r2SCAN predicts that a Ge dangling bond (backed by two Ge and one O) with added H near the interface of Al2O3 on Ge(001) (0.2 Å into the Ge from interface 2, the lower (001) face of Ge against Al2O3) (remark: one site in one model; a lower structure may be missing; not checked against measurements) has a binding energy (positive if bound) relative to interstitial H 6.8 Å into the Ge (Fermi level at the VBM of Ge) of 1.87 eV, a binding energy (positive if bound) relative to interstitial H 6.8 Å into the Ge (Fermi level at mid-gap of Ge) of 1.87 eV and a binding energy (positive if bound) relative to interstitial H 6.8 Å into the Ge (Fermi level at the CBM of Ge) of 1.69 eV.